Calculated properties

1. MgYScIn (F4̄3m): HSE wavenumber of the lowest-lying optical phonon at the Brillouin zone centre (negative if imaginary) 141.5 1/cm
2. NaLa₂TaO₆ (P2₁/c), -0.8% biaxial strain parallel to (010): r²SCAN distance from sodium to the furthest atom in its first coordination sphere 2.363 Å, out-of-plane strain ε⊥ for the (010) orientation 0.740 %